r2SCAN meta-GGA run on Ga dangling bond (backed by three As) with added H near the interface of Al2O3 on In0.5Ga0.5As(110), depth 0.8 Å in In0.5Ga0.5As, interface 2 = lower (110) In0.5Ga0.5As face meeting Al2O3 (remark: one site in one model; this method missed its lab check) finished: Ga-H bond length (charge state 0) = 1.570 Å, harmonic Ga-H stretch wavenumber (charge state 0) = 1864 cm-1, anharmonic Ga-H stretch wavenumber (charge state 0) = 1800 cm-1, harmonic Ga-D stretch wavenumber (charge state 0) = 1328 cm-1, anharmonic Ga-D stretch wavenumber (charge state 0) = 1295 cm-1
r2SCAN meta-GGA run on a Ga dangling bond (backed by three As) with added H near the interface of HfO2 on GaAs(110), 0.9 Å into the GaAs from interface 2, the lower (110) face of GaAs against HfO2 (remark: one site in one model; this method missed its lab check) finished: Ga-H bond length (charge state 0) = 1.564 Å, harmonic Ga-H stretch wavenumber (charge state 0) = 1878 cm-1, anharmonic Ga-H stretch wavenumber (charge state 0) = 1810 cm-1, harmonic Ga-D stretch wavenumber (charge state 0) = 1338 cm-1, anharmonic Ga-D stretch wavenumber (charge state 0) = 1303 cm-1